Calculated properties

Zn₂Au₃Pd in C2/m / r2SCAN meta-GGA / Au–Zn nearest-neighbor distance 2.58 Å / Pd–Zn nearest-neighbor distance 2.65 Å
VTiTlF₆ in C2/c / r2SCAN+U / Ti–F nearest-neighbor distance 1.98 Å / V–F nearest-neighbor distance 2.08 Å / Tl–F nearest-neighbor distance 2.78 Å
ZnFe₃Ti₂ in P6₃/mmc / r2SCAN meta-GGA / nearest-neighbour Fe–Fe distance 2.34 Å / Fe–Zn nearest-neighbor distance 2.46 Å / Ti–Fe nearest-neighbor distance 2.82 Å
OsTl₂Cl₆ in C2/m / r2SCAN+rVV10 / Os–Cl nearest-neighbor distance 2.33 Å / Tl–Cl nearest-neighbor distance 3.24 Å
cubic PbCsCl₃ in Pm3̄m / r2SCAN+rVV10 / Pb–Cl nearest-neighbor distance 2.81 Å / Cs–Cl nearest-neighbor distance 3.98 Å
Ni2AsSe2 in P63/mmc / r2SCAN+rVV10 / Ni–Se nearest-neighbor distance 2.36 Å / Ni–As nearest-neighbor distance 2.43 Å
C₁₄H₁₀N₂Se in C2/c / r2SCAN+rVV10 / C–H nearest-neighbor distance 1.08 Å / C–N nearest-neighbor distance 1.31 Å / nearest-neighbour C–C distance 1.39 Å / C–Se nearest-neighbor distance 1.88 Å
ZnAg₈ in I4/mmm / r2SCAN meta-GGA / nearest-neighbour Ag–Ag distance 2.83 Å / Ag–Zn nearest-neighbor distance 2.86 Å
Sc4SnS2 in Cmcm / r2SCAN meta-GGA / Sc–S nearest-neighbor distance 2.52 Å / Sc–Sn nearest-neighbor distance 2.91 Å
AuPd₂Mo in P4/mmm / r2SCAN meta-GGA / Mo–Pd nearest-neighbor distance 2.74 Å / nearest-neighbour Au–Au distance 2.77 Å
RuAsPo in P2₁/c / r2SCAN meta-GGA / Ru–As nearest-neighbor distance 2.42 Å / Ru–Po nearest-neighbor distance 2.77 Å
AgCr2PaO8 in I-4m2 / r2SCAN meta-GGA / Cr–O nearest-neighbor distance 1.65 Å / Pa–O nearest-neighbor distance 2.16 Å / Ag–O nearest-neighbor distance 2.32 Å
Ga₂Au₂ScSr in P3̄m1 / r2SCAN meta-GGA / Au–Ga nearest-neighbor distance 2.59 Å / Sc–Au nearest-neighbor distance 2.96 Å / Sr–Ga nearest-neighbor distance 3.45 Å
A15 SnZr₃ / r2SCAN meta-GGA / nearest-neighbour Zr–Zr distance 2.82 Å / Zr–Sn nearest-neighbor distance 3.15 Å
MnNi2Ga3 in P4/mmm / r2SCAN meta-GGA / Ni–Ga nearest-neighbor distance 2.48 Å / Mn–Ga nearest-neighbor distance 2.67 Å
Ra3USe7 in Imm2 / r2SCAN+rVV10 / nearest-neighbour Se–Se distance 2.38 Å / U–Se nearest-neighbor distance 2.89 Å / Ra–Se nearest-neighbor distance 3.32 Å